First-principles data

NaCd2InS4 [I-42m], (100) surface, 6.0 Å film
functional: HISS
computed smallest direct gap: 2.932 eV

Ni$_{2}$Cu$_{2}$Al$_{3}$ [No. 160], substitutional Pd impurity at the Ni site ($\mathrm{Pd_{Ni}}$) (site 2 of 2), 25% Pd
functional: DFT-LDA
density of states within about 0.4 eV of the Fermi level: 0.495 states/eV per atom

(010)-oriented beta-RbCO$_{2}$ surface, 11.3 Å film
functional: r²SCAN
surface energy: 1.48 J/m2

namansilite (NaMnSi$_{2}$O$_{6}$)
functional: r²SCAN
computed band gap: 1.01 eV

(100)-oriented MgCdS$_{2}$ surface [No. 115], 10.2 Å film
functional: HSE
electron affinity: 3.52 eV

Nb$_{9}$Pd$_{25}$Au$_{2}$ [No. 5], far pair
functional: GGA-PBEsol
remark: doubtful: the reference from which the result counts may be unsound
interaction energy of the pair (negative for attraction): 0.065 eV

HfNi$_{2}$Si$_{2}$ [No. 129], neutral Ni vacancy ($\mathrm{V_{Ni}}$) (5-fold site), 40-atom cell, from the pure elements
functional: r²SCAN
defect formation energy: 2.10 eV

SrMnNiGe2 [I-4m2], (100) surface, 6.2 Å film
functional: GGA-PBEsol
work function: 3.67 eV

CaAu$_{2}$O$_{4}$ [No. 88], substitutional S impurity at the O site ($\mathrm{S_{O}}$), 1 in 16
functional: DD-RSH-CAM
computed widest gap near the Fermi level: 3.657 eV
computed gap between filled and empty levels: 3.657 eV

(010)-oriented Cu$_{3}$O$_{2}$F$_{2}$ surface [No. 14], 12.0 Å film
functional: HSE
ionization energy: 7.01 eV

Ti$_{2}$GaN MAX phase, substitutional Mo impurity at the Ti site ($\mathrm{Mo_{Ti}}$), 1 in 16
functional: DFT-LDA
density of states within about 0.4 eV of the Fermi level: 0.443 states/eV per atom

Rb$_{5}$H$_{3}$Cl$_{2}$ [No. 12]
functional: DD-r2SCANH
computed widest gap near the Fermi level: 6.169 eV
computed gap between filled and empty levels: 6.169 eV